Calculations on monoclinic Ge9 Si2 Sn1 in Cm with mBJ yield a computed band gap Eg of 0.35 eV.

Calculations on the (11-20) surface of RuCuAl4 in R-3m (8.2 Å film) with DFT-r2SCAN yield a computed band gap Eg of 0.00 eV.

With HSE06@PBE, we obtain for orthorhombic Br1 Cd3 Cl3 F2 in Fmm2 a computed band gap Eg of 3.72 eV.

Calculations on the (100) surface of TaTiSi2 in Cmmm (8.9 Å film) with revPBE yield a computed band gap Eg of 0.00 eV.